First-principles data

Fe2LiF6 [P321]; HSE06 hybrid DFT; magnetic moment: 0.63 μ_B/atom